Calculated properties

With r2SCAN+rVV10, we obtain for Fe substituting for Se (site 1 of 2) in ε-InSe [P-6m2] (25% Fe) (remark: doubtful: the moment doesn't fit the electron count, so bands are partly filled on this k-mesh) a calculated electronic gap between occupied and empty levels of 0.000 eV.